{"compound": "CdPbO₂", "space_group": "P4mm", "method": "rVV10", "remark": "without LO-TO splitting", "highest-frequency Γ mode without LO–TO splitting [1/cm]": 487}
{"compound": "Hf2TiVO8", "space_group": "Cmm2", "method": "PBE", "magnetization M [μB/atom]": 0.1}
{"compound": "Pb2HfTiO6", "space_group": "P4mm", "method": "MACE-MPA-0+D3(BJ) (machine-learned potential)", "lowest optical phonon frequency at Γ (imaginary shown as negative) [1/cm]": 19.81}
{"compound": "CoAsP", "space_group": "P2₁", "system": "under biaxial strain of -3.6% in the (001) plane", "method": "PBE", "remark": "doubtful", "out-of-plane strain normal to (001) [%]": 2.244}
{"compound": "GaAlAs2", "space_group": "P-4m2", "method": "HSE06", "calculated direct gap Eg,dir [eV]": 1.871}
{"compound": "rock-salt rubidium chloride", "space_group": "Fm3̄m", "method": "r2SCAN", "remark": "doubtful", "harmonic mean of the directional hole effective masses [m_0]": 1.744}
{"compound": "LaAsO4", "space_group": "I41/amd", "method": "r2SCAN", "calculated VBM–CBM gap [eV]": 4.9}
{"compound": "Sr₂MnVO₆", "space_group": "P4/mmm", "method": "PET-OMat-S (machine-learned potential)", "Voigt–Reuss–Hill shear modulus [GPa]": 79.86, "aggregate Young's modulus Y (VRH) [GPa]": 197.9, "elastic constant C11 [GPa]": 262.4, "elastic constant C12 [GPa]": 89.31, "elastic constant C13 [GPa]": 86.10, "elastic constant C33 [GPa]": 141.6}
{"compound": "elemental selenium (Se)", "space_group": "P3₁21", "expt.": "shear modulus 9 GPa, Young's modulus 23.4 GPa (hexagonal, isotropic average from single-crystal elastic constants, ultrasonics), C11 18.7 GPa (hexagonal, single crystal, 300 K), C12 7.1 GPa (hexagonal, single crystal, 300 K), C13 26.2 GPa (hexagonal, single crystal, 300 K)", "method": "PBE+SOC", "remark": "doubtful: it relaxed to a cell whose proportions differ from the given one's by over 8%", "Voigt–Reuss–Hill shear modulus [GPa]": 6.19, "aggregate Young's modulus Y (VRH) [GPa]": 15.15, "elastic constant C11 [GPa]": 7.21, "elastic constant C12 [GPa]": 2.37, "elastic constant C13 [GPa]": 8.96}
{"compound": "InBNP", "space_group": "P3m1", "system": "in the unit cell of GaBNP", "method": "PBEsol", "elastic constant C11 [GPa]": 371.6, "elastic constant C12 [GPa]": 166.9, "elastic constant C13 [GPa]": 161.9, "elastic constant C33 [GPa]": 618.3, "elastic constant C44 [GPa]": -7.63}
{"compound": "V6SnSb", "space_group": "Pm-3", "system": "-1% biaxial strain in the (110) plane", "method": "PET-OMat-S (machine-learned potential)", "cell volume per atom [Å3/atom]": 15}
{"compound": "KLaTi₂O₆", "space_group": "P4/mmm", "system": "under biaxial strain of +1% in the (001) plane", "method": "LDA", "remark": "doubtful", "harmonic mean of the directional hole effective masses [m_0]": 1.165}
{"compound": "PbSrZr₂O₆", "space_group": "Fm3̄m", "method": "LDA", "density [g/cm3]": 6.862, "mean NN distance [angstrom]": 2.225, "cell length a [angstrom]": 8.217, "mean bond length between the Zr site and its 6 nearest neighbours [angstrom]": 2.054}
{"compound": "AgInB2C2", "space_group": "P-3m1", "system": "at 3 GPa", "method": "PBEsol", "density of states N(E) averaged over approximately EF ± 0.2 eV [states/eV per atom]": 0.188}
{"compound": "lanthanum iron oxide (LaFeO₃)", "space_group": "P3m1", "expt.": "LaFeO3 (orthorhombic perovskite, Pnma): saturation moment per atom 0.0088 μB (single crystal, in a saturating field, weak ferromagnetic moment of canted antiferromagnet)", "method": "HSE06", "magnetization M [μB/atom]": 1.0}
{"compound": "AlB2-type tantalum diboride", "space_group": "P6/mmm", "expt.": "band gap 0 eV (metallic, no gap)", "method": "rSCAN", "calculated VBM–CBM gap [eV]": 0.0}